Calculations on Cd2SbPS6 in Cm with GLLB-SC yield a calculated lowest direct bandgap of 2.707 eV.

Calculations on GaAl$_3$PSb$_2$As in Pm with PBE yield a volumetric mass density of 3.998 g cm⁻³, an average nearest-neighbor distance ⟨d$_{NN}$⟩ of 2.494 angstrom, an a-axis length of 7.237 angstrom, a lattice parameter b of 4.186 angstrom, a cell length c of 7.266 angstrom and a conventional unit-cell parameter β of 109.3 degrees.

Calculations on the I$_\text{Br}$ defect in ruthenium(III) bromide (RuBr$_3$) in P6$_3$/mcm (1 in 18) with rev-vdW-DF2 yield a substitution energy of 0.3 eV.

With optB88-vdW, we obtain for the (100) surface plane of zirconium titanate (ZrTiO$_4$) in Pmn2$_1$ (7.8 Å film) (remark: doubtful: it includes the strain energy of another functional's geometry) a surface energy σ of 0.6 J/m^2.